{"compound": "amorphous InGaZnO₄ quenched at 270 K/ps", "system": "In atom (bonded to 5 O; 3.04 Å from the defect) at an O vacancy (charge 0; the missing O was bonded to 1 In, 1 Ga and 1 Zn; nearest metals Ga at 1.6 Å, In at 2.4 Å, Zn at 2.5 Å, Zn at 2.8 Å and In at 3.0 Å)", "method": "r2SCAN meta-GGA", "remark": "not checked against measurements; a learned potential made the glass; it may ionize in a larger cell; with the core hole its sign may differ", "initial-state contribution to the In 1s binding energy shift from the average over In atoms in the defect-free film [eV]": 0.08, "initial-state ΔBE(In 1s) vs. the same atom without the defect [eV]": 0.10}